Computed values

Li3Fe(O2)3 (P6_322) / HSE06 / theoretical least direct gap 2.40 eV / density 2.95 g/cm³
GeRuO4 (I4_1md) / r2SCAN / theoretical least direct gap 0.73 eV
tungsten triselenide (WSe3) (P1) / r2SCAN+rVV10 / theoretical least direct gap 1.03 eV
YSbSe4 (Pnma) / r2SCAN+rVV10 / theoretical least direct gap 1.57 eV
CaMnBeP2 (P2_1/m) / HSE06 / theoretical least direct gap 1.19 eV
FeCr3N8 (P-6m2) / HSE06 / theoretical least direct gap 0.71 eV
Sr27Se20S6 (Immm) / r2SCANh / theoretical least direct gap 0.37 eV / density 4.24 g/cm³ / energy above competing phases 12 meV/atom
Ag3InHfO5 (P-31m) / r2SCAN / theoretical least direct gap 0.99 eV
CsFeMoO5 (P3_1) / HSE06 / theoretical least direct gap 4.37 eV
wurtzite cadmium monoxide / r2SCAN / theoretical least direct gap 0.18 eV [observed: CdO (Fm-3m): smallest direct gap 2.29 eV (polycrystal, Burstein-shifted, degenerate n-type, 0.9-1.6e20 electrons per cm3, photocurrent quantum-yield spectra)]
SrScRhS4 (P2_1/m) / r2SCAN / theoretical least direct gap 1.39 eV
Cu2CdGeTe3Se (Cm) / HSE06+D3 / theoretical least direct gap 0.88 eV / theoretical band gap with spin-orbit coupling 0.62 eV / density 6.17 g/cm³ / energy above competing phases 8 meV/atom